compound  symmetry  method  volume [Å³/atom]
scandium aluminum nitride ScAlN2  P4/mmm, No. 123  LAK  10.2